## m-HfO2, interstitial iridium, net spin moment: 1 μB for charge +4, 0 μB for charge +3
HISS results
remark: an unsure charge correction; the host also self-traps holes; such values missed their lab check
vertical emission energy for radiative hole capture at charge state +3: 0.28 eV
E_abs for hole photoemission to the valence band from q = +4 (vertical): 2.15 eV